rutile GeO2, Pt incorporated on the Ge sublattice, charge +1, spin 1/2, about D2h symmetry, nucleus: Ge with 6 O at 1.85 to 1.92 Å, 2.94 Å from the atom with the most spin, mean of 2 alike / PBEsol on HSE06 geometries (remark: the sign means little, as η is near 1) / CQ(⁷³Ge) 19.2 MHz